Computed values

When ordered Ga0.5Al0.5N (space group No. 8) is calculated with PBEsol, the atomic volume is 10.9 Å³ per atom.

When TaZrCGe (space group P-6m2) is calculated with r2SCAN+SOC, the atomic volume is 15.2 Å³ per atom.

We ran r2SCAN on Ag1 In2 La1 Mg3 (space group No. 115) and found that its calculated band gap is 0.00 eV.

We ran LDA on InGaAl2N4 (space group Cm) (remark: doubtful: it includes the strain energy of another functional's geometry) and found that its formation energy from the elements is -1.07 eV atom⁻¹.

We ran r2SCAN on niobium monosulfide (NbS) (space group No. 187) and found that its (ρλ)_ab is 9.557 10⁻¹⁶ Ω m² and its ρλ along the c-axis is 6.188 10⁻¹⁶ Ω m².

When Cu3Au-type ScIr3 is calculated with SCAN+rVV10, the D(E) averaged from about 0.2 eV below to about 0.2 eV above E_F is 1.001 states/eV per atom and the ⟨v_F⟩ is 4.212 10⁵ m/s.

We ran HSE06 on As1 Ba2 In1 O6 (space group No. 225) and found that its atomic volume is 13.0 Å³ per atom.

We ran WC on Al1 Ca3 N3 (space group No. 123) and found that its atomic volume is 15.9 Å³ per atom.